formula & space group & system & method & computed band gap E$_{g}$ [eV] \\
\hline
TiPt2S2Se4 & P-3m1 & -1% biaxial strain in the (0001) plane & vdW-DF-cx & 0.0 \\